* TaPd2Au [I4/mmm, no. 139], in the unit cell of TaPd2Cu: SCAN+rVV10 density of states within about 0.2 eV of the Fermi level 0.500 states/eV per atom, mean Fermi velocity 4.146 10⁵ m/s
* PbZnTe2 [R-3m, no. 166], 0.5 GPa: AM05 density of states within about 0.2 eV of the Fermi level 0.201 states/eV per atom, mean Fermi velocity 5.552 10⁵ m/s
* PtCoO2 delafossite, shear strain of +3.38% between the [1-100] and [0001] directions: optB86b-vdW density of states within about 0.2 eV of the Fermi level 0.207 states/eV per atom, mean Fermi velocity 5.570 10⁵ m/s
* PdPbI6 [R-3m, no. 166]: r2SCAN-L (remark: doubtful: the average over energy may be far from the value at the Fermi level itself, and can even change the other way) density of states within about 0.2 eV of the Fermi level 0.496 states/eV per atom
* full-Heusler MnFe2Si, (001)-plane biaxial strain: -1.5%: LDA density of states within about 0.2 eV of the Fermi level 0.914 states/eV per atom, mean Fermi velocity 1.419 10⁵ m/s, spin polarisation near the Fermi level 93.67 %, largest spin moment on one atom 2.272 μB, energy relative to the unstrained cell 1.116 meV/atom, mean in-plane stress, positive in tension -1.892 GPa
* Cs2TlAlCl6 [P4/mmm, no. 123]: r²SCAN density of states within about 0.2 eV of the Fermi level 0.078 states/eV per atom
* Sr6In2O [Fm-3m, no. 225], uniaxial [111] strain of -0.5%: LDA density of states within about 0.2 eV of the Fermi level 1.238 states/eV per atom
* Co2PdGeSi2 [P4/mmm]: MS0 density of states within about 0.2 eV of the Fermi level 0.299 states/eV per atom, spin polarisation near the Fermi level 1.19 %, largest spin moment on one atom 0.792 μB
* Hf2FeIr3 [Cmmm, no. 65], uniaxial [001] strain of +1.5%: HSE density of states within about 0.2 eV of the Fermi level 0.344 states/eV per atom, spin polarisation near the Fermi level -29.43 %, largest spin moment on one atom 3.124 μB
* V3W3Sb2 [R32, no. 155]: r²SCAN density of states within about 0.2 eV of the Fermi level 0.625 states/eV per atom
* Mg5Pt3 [Cmmm, no. 65]: HSE density of states within about 0.2 eV of the Fermi level 0.247 states/eV per atom
* VS2 [P-3m1, no. 164]: mTASK density of states within about 0.2 eV of the Fermi level 0.683 states/eV per atom, mean Fermi velocity 3.337 10⁵ m/s
* Sr2Ni2As2N [C2/m, no. 12], +2% strain along [001], no Poisson relaxation: r2SCAN+rVV10 density of states within about 0.2 eV of the Fermi level 0.590 states/eV per atom
* CoPtPd2 [I-4m2, no. 119]: HSE density of states within about 0.2 eV of the Fermi level 0.647 states/eV per atom, spin polarisation near the Fermi level -50.86 %, largest spin moment on one atom 2.602 μB
* VRu3 [Pm-3m, no. 221]: r²SCAN density of states within about 0.2 eV of the Fermi level 1.111 states/eV per atom, mean Fermi velocity 4.623 10⁵ m/s, shear modulus (Hill average) 146.0 GPa, Young's modulus (Hill average) 376.7 GPa, elastic constant C11 427.2 GPa, elastic constant C12 235.7 GPa
* cubic perovskite BaFeO3, +2.4% strain along [111], no Poisson relaxation: GGA-PBEsol density of states within about 0.2 eV of the Fermi level 0.233 states/eV per atom, spin polarisation near the Fermi level -17.78 %, largest spin moment on one atom 2.869 μB, energy relative to the unstrained cell 6.221 meV/atom, uniaxial stress, positive in tension 7.191 GPa